With MACE-MPA-0 (machine-learned potential), we obtain for Co<sub>4</sub>Ge<sub>4</sub>Pt (I4/mmm, tetragonal) a lowest optical phonon at the zone centre (negative if imaginary) of -79.94 cm⁻¹. Calculations on AuF<sub>6</sub>Ru (R-3m, rhombohedral) with DFT-PBEsol yield a lowest optical phonon at the zone centre (negative if imaginary) of -46.49 cm⁻¹. With PET-MAD-S 1.6+D3(BJ) (machine-learned potential), we obtain for C4H4BI3N2 (P-1) a lowest optical phonon at the zone centre (negative if imaginary) of 30.98 cm⁻¹. Calculations on GaSSeTl (P3m1, trigonal) with DFT (LDA) yield a lowest optical phonon at the zone centre (negative if imaginary) of 46.68 cm⁻¹. With SevenNet-0 (machine-learned potential), we obtain for CrIrCoSn (F-43m) a lowest optical phonon at the zone centre (negative if imaginary) of -26.55 cm⁻¹. With DFT-PBEsol, we obtain for CsKP<sub>3</sub> (Fmmm, orthorhombic) a lowest optical phonon at the zone centre (negative if imaginary) of -48.46 cm⁻¹. With PET-OMat-S (machine-learned potential), we obtain for ordered PdGe<sub>1.5</sub>Si<sub>0.5</sub> (Aem2, orthorhombic) a lowest optical phonon at the zone centre (negative if imaginary) of 42.65 cm⁻¹. With PET-OMat-S (machine-learned potential), we obtain for AgCo<sub>4</sub>Ta<sub>3</sub> (P3m1, trigonal) a lowest optical phonon at the zone centre (negative if imaginary) of -31.64 cm⁻¹.